Calculated properties

Within r²SCAN, La2MoO6 [I41/acd] is found to have a ρ_calc of 5.78 g/cc, an E_compound − E_competing phases of -56 meV per atom and a cohesive energy of 6.57 eV/atom.
Within r²SCAN, V3AuC2 [R-3m] is found to have a ρ_calc of 9.18 g/cc, an E_compound − E_competing phases of 26 meV per atom, a cohesive energy of 5.95 eV/atom and a density of states at the Fermi energy of 0.44 per eV per atom.
Within r²SCAN, ScCo3Si2 [Imma] (no spin) is found to have a ρ_calc of 6.13 g/cc, a cohesive energy of 5.18 eV/atom and a density of states at the Fermi energy of 0.331 per eV per atom.
Within r2SCAN+rVV10, Zn4N2ClF [I-42m] is found to have a ρ_calc of 4.98 g/cc, an E_compound − E_competing phases of 86 meV per atom and a cohesive energy of 3.09 eV/atom.
Within r²SCAN, FeCoB [#127] is found to have a ρ_calc of 7.84 g/cc, an E_compound − E_competing phases of 48 meV per atom, a cohesive energy of 5.40 eV/atom and a density of states at the Fermi energy of 0.68 per eV per atom.
Sc3Hf4Ge6Te [#59] was studied in r2SCAN+rVV10, where its ρ_calc equals 8.71 g/cc, its E_compound − E_competing phases equals 43 meV per atom, its cohesive energy equals 5.58 eV/atom and its density of states at the Fermi energy equals 0.43 per eV per atom.
Within HSE06, Tm2GaSiSe4 [#164] is found to have a ρ_calc of 5.61 g/cc and an E_compound − E_competing phases of 75 meV per atom.
Within r²SCAN, Ta4C3Sb2 [#164] is found to have a ρ_calc of 11.55 g/cc, an E_compound − E_competing phases of 73 meV per atom, a cohesive energy of 7.12 eV/atom and a density of states at the Fermi energy of 0.40 per eV per atom.
Within r²SCAN, KCuO2 [Cmcm] is found to have a ρ_calc of 3.24 g/cc, an E_compound − E_competing phases of -82 meV per atom and a cohesive energy of 3.77 eV/atom.
MnFe2Sn3 [#65] was studied in r²SCAN, where its ρ_calc equals 7.73 g/cc.
Li3Ru17 [#187] was studied in r²SCAN, where its ρ_calc equals 10.41 g/cc, its E_compound − E_competing phases equals 36 meV per atom, its cohesive energy equals 5.55 eV/atom and its density of states at the Fermi energy equals 0.77 per eV per atom.
Sc4Fe3Co [#129] was studied in r²SCAN, where its ρ_calc equals 5.00 g/cc, its E_compound − E_competing phases equals 192 meV per atom, its cohesive energy equals 4.35 eV/atom and its density of states at the Fermi energy equals 0.44 per eV per atom.
NiZn3 [Cm] was studied in r²SCAN, where its ρ_calc equals 8.29 g/cc, its E_compound − E_competing phases equals 4 meV per atom, its cohesive energy equals 2.47 eV/atom and its density of states at the Fermi energy equals 0.38 per eV per atom.
Within r2SCAN+U, La2WO6 [#19] is found to have a ρ_calc of 6.69 g/cc and an E_compound − E_competing phases of 20 meV per atom.
TaVO5 [#85] was studied in r2SCAN+U+rVV10, where its ρ_calc equals 5.86 g/cc and its E_compound − E_competing phases equals -12 meV per atom.
Within r2SCAN+rVV10, AgScTe2 [#122] is found to have a ρ_calc of 5.05 g/cc and a cohesive energy of 3.82 eV/atom.